First-principles data

| Formula | Space group | Method | Result |
|---|---|---|---|
| CaMgGa | No. 189 | r2SCAN | Ca-3d N(EF) per eV per Ca atom 0.50; Ga-4s N(EF) per eV per Ga atom 0.017; Ga-4p N(EF) per eV per Ga atom 1.16 |
| cobalt sulfarsenide | No. 31 | r2SCAN | rate of change of the band gap with pressure -0.3 meV/GPa; calculated derivative of the band gap with respect to ln V 0.04 eV; calculated derivative of the smallest direct gap with respect to ln V -0.19 eV; bulk modulus under hydrostatic loading 141 GPa |
| RbSn2(AsO4)3 | No. 167 | r2SCAN | principal component of the electric field gradient at the arsenic site -1.15 ×10²¹ V/m²; electric field gradient asymmetry η at the arsenic nucleus 0.52; absolute value of the nuclear quadrupole coupling constant of arsenic 8.63 MHz; frequency of the uppermost As NQR line 4.51 MHz |
| K6CdF8 | No. 225 | r2SCAN + spin-orbit coupling | spin splitting of the valence band 0.00 meV; linear spin-splitting coefficient for holes 0.00 eV Å; CB spin splitting 0.00 meV; conduction-band spin-splitting constant α 0.00 eV Å |